First-principles data

We ran r²SCAN+rVV10 on Cu (111) covered by Ti5Si4 (101) and found that its interface separation energy is 3.10 J/m², its shortest interfacial contact distance is 2.21 angstrom and its work function difference (Ti5Si4 minus Cu) is -0.47 eV.
When an In0.5625Al0.4375As/InAs0.0625P0.9375 heterostructure, pseudomorphic on InP(001) is calculated with HSE06+SOC, the electron barrier from In0.5625Al0.4375As into InAs0.0625P0.9375 is -0.168 eV, the hole barrier from In0.5625Al0.4375As into InAs0.0625P0.9375 is 0.185 eV, the calculated Eg(In0.5625Al0.4375As) is 1.293 eV and the calculated Eg(InAs0.0625P0.9375) is 1.309 eV.
When Pmc21 AlGaN2(010) [wurtzite (10-10)] on P42/mnm SnO2(110) is calculated with r²SCAN+rVV10, the interface separation energy is 1.41 J/m², the shortest interfacial contact distance is 1.83 angstrom and the interface dipole is -1.06 eV.
We ran r²SCAN+rVV10 on DyCl3 (010) covered by Si2N2O (110) and found that its interface separation energy is 0.35 J/m², its shortest interfacial contact distance is 2.24 angstrom and its interface dipole is 0.83 eV.
We ran r²SCAN+rVV10 on BaTe3 (100) covered by Nb (110) (remark: this method failed a lab check: work of separation) and found that its interface separation energy is 2.64 J/m².
When F-43m BeTe(110) on Pnma CaSc2O4(001) is calculated with r²SCAN+rVV10 with HSE06 band edges, the hole barrier from BeTe into CaSc2O4 is 2.93 eV and the electron barrier from CaSc2O4 into BeTe is 0.11 eV.
We ran dielectric-dependent PBE0 on an amorphous Ga2Si2O7/GaN gate stack (remark: a learned potential made the glass) and found that its calculated Eg,ins is 6.837 eV.
When Ge substituting for Ga or In at the In0.25Ga0.75As/GaAs(001) interface (1.56×10¹⁴/cm²) is calculated with HSE, the substitutional impurity energy on the gallium site in the bulk region of GaAs, referenced to the principal interface site is 0.04 eV, the E(Ga site, GaAs atomic layer 3) − E(main interface site) is 0.00 eV, the energy with respect to the main interfacial site when replacing gallium in the first atomic layer of GaAs is 0.00 eV and the substitutional impurity energy on the gallium site in the bulk region of In0.25Ga0.75As, referenced to the principal interface site is -0.03 eV.
When the CrB2/6H-SiC (000-1) contact is calculated with r²SCAN, the interface energy is 1.65 J/m².
We ran r²SCAN on B substituting for Ge or Si at the SiO2/Si0.5Ge0.5(001) interface (1.62×10¹⁴/cm²) (remark: includes band bending; an idealized interface; this method failed its lab check) and found that its electron potential energy step due to the dopant, SiO2 side minus Si0.5Ge0.5 side is 0.55 eV.
When AcBr3 (10-10) with a tetragonal MoO2 (100) overlayer is calculated with r²SCAN+rVV10 with HSE06 band edges (remark: this method failed a lab check: a barrier's change between two metals on one substrate), the Ec − EF at the interface is 3.22 eV and the EF − Ev at the interface is 1.71 eV.
When P6/mmm YSi2(10-11) on P63mc ZnO(11-20) is calculated with r²SCAN+rVV10, the shortest interfacial contact distance is 1.73 angstrom and the interface dipole is -0.44 eV.